Compound; Symmetry; Functional; Formation energy from the elements [eV per atom]
YPaAs3; P4/nmm; DFT-r2SCAN; -1.3